Simulation summary

We ran optB88-vdW//rev-vdW-DF2 on the elementary step SiF2* + * → SiF* + F* on tetragonal WSi2(112) with Si termination (remark: not checked against measurements; the surface itself rearranges) and found that its reaction energy with each species adsorbed separately is 0.00 eV.
We ran r2SCAN+rVV10//rev-vdW-DF2 on the conversion of BHN(C(CH3)(NCH(CH3)2))(CH(CH3)2) adsorbed on Cu(111) into surface-bound BN(C(CH3)(NCH(CH3)2))(CH(CH3)2) and one hydrogen adatom (remark: not checked against measurements) and found that its reaction energy with each species adsorbed separately is -0.09 eV.
We ran RPBE//rev-vdW-DF2 on the reaction Al(N(CH3)2)(Cp)* → Al(Cp)* + N(CH3)2* on Al-terminated RuAl(100) (remark: this method puts whole depositions too far uphill) and found that its reaction energy with each species adsorbed separately is 0.37 eV.
When the reaction Si-O + HBr → Si-Br + H-O of one molecule with one Si-O bond in vitreous SiO2 (at one 1.62 Å bond picked as typical, with the attacked Si bonded to 4 O, and the leaving O to 2 Si at an angle of 128° to the bond) is calculated with rev-vdW-DF2 on r2SCAN+rVV10 geometries (remark: the same calculation in r2SCAN+rVV10 missed its lab check on reaction energies; a learned potential made the glass), the reaction energy relative to the gas-phase molecule and the pristine glass (negative = exothermic) is 1.19 eV.
We ran RPBE//rev-vdW-DF2 on CH2CH* → C2H2* + H* on the Sc/Si-terminated ScSi(010) surface (lattice constants c < a < b) (remark: not checked against measurements; the program warned about an electronic state) and found that its reaction energy with each species adsorbed separately is 0.36 eV.
When the etch step (*Si)SiCl3 → *SiCl + SiCl2(g) (SiCl2 leaving; once the site has reacted with 2 HCl) on mono-H-terminated Si(100)-(2×1) (one H bonded to each dimer atom) (1.18 nm² cell) is calculated with RPBE//r2SCAN+rVV10 (remark: not checked against measurements), the ΔE_rxn (to adsorbed products) is 0.89 eV.
When the reaction Si-N + NH3 → Si-NH2 + H-N of one molecule with one Si-N bond in amorphous SiBCN with 8 at.% H (Si28B24N54C8H10 model) (lowest found in a search over such bonds) is calculated with r2SCAN on r2SCAN+rVV10 geometries (remark: the same calculation in r2SCAN+rVV10 missed its lab check on reaction energies; the glass is a bond-switching model; this glass's gap and easiest reactions may be those of defects), the reaction energy relative to the gas-phase molecule and the pristine glass (negative = exothermic) is -1.48 eV.
We ran rev-vdW-DF2 on the Co(CO)3(NO)* fragmentation step giving Co(CO)2(NO)* + CO* on a CoAl(110) slab with an Al/Co mixed termination (remark: this method puts whole depositions too far uphill) and found that its reaction energy with each species adsorbed separately is -1.44 eV.
We ran optB88-vdW//rev-vdW-DF2 on dissociation of adsorbed CH3NCH2 into adsorbed CH2NCH2 and an adsorbed H atom on Si-terminated PtSi(011) (axes b < a < c) (remark: not checked against measurements) and found that its reaction energy with each species adsorbed separately is 0.39 eV.
We ran HSE06-D3(BJ)//r2SCAN+rVV10 on the reaction Ru(EtCp)(NC4H4) → C11H12NRu* + H* (by C-H scission; Ru(EtCp)(NC4H4) = (ethylcyclopentadienyl)(pyrrolyl)ruthenium) on Cu2O(100) with bridging OH at an areal density of 5.6/nm², standing in for copper's native oxide (1.43 nm² cell) (remark: not checked against measurements) and found that its ΔE, separated reactants → adsorbed products is -0.41 eV.
When the reaction Zr(NMe2)4 → C8H23N4Zr* + H* (by C-H scission; Zr(NMe2)4 = tetrakis(dimethylamido)zirconium) at a full inhibitor layer of aniline (bound by aniline → C6H6N* + ½ H2; 2.0 per nm²), less one molecule per cell, on clean tungsten (110) surface (1.48 nm² cell) is calculated with optB88-vdW//r2SCAN+rVV10 (remark: not checked against measurements), the ΔE, separated reactants → adsorbed products is -3.44 eV.
When the surface reaction cyclo[C(CHC)CHCCHCHCH](ads) → cyclo[C(CHC)CCCHCHCH](ads) + H(ads) on Ru(10-11) is calculated with r2SCAN+rVV10//rev-vdW-DF2 (remark: not checked against measurements), the reaction energy with each species adsorbed separately is -0.26 eV.
We ran r2SCAN+rVV10//rev-vdW-DF2 on CHNH* → HCN* + H* on N/Ti-terminated TiN(100) (remark: not checked against measurements) and found that its reaction energy with each species adsorbed separately is 0.84 eV.
When the reaction MoOF2* → MoOF* + F* on Mo(110) is calculated with r2SCAN+rVV10//rev-vdW-DF2 (remark: this method puts whole depositions too far uphill), the reaction energy with each species adsorbed separately is -0.36 eV.
We ran r2SCAN+rVV10//rev-vdW-DF2 on H2O(a) → OH(a) + H(a) on the Pt(111) facet (remark: not checked against measurements) and found that its reaction energy with each species adsorbed separately is 0.45 eV.
We ran r2SCAN+rVV10//rev-vdW-DF2 on the surface reaction cyclo[C(CH2)CHCHCHCH]* → cyclo[C(CH)CHCHCHCH]* + H* on a δ-Ni2Si(100) surface terminated by Ni (axes chosen so that b < a < c) (remark: not checked against measurements) and found that its reaction energy with each species adsorbed separately is 0.58 eV.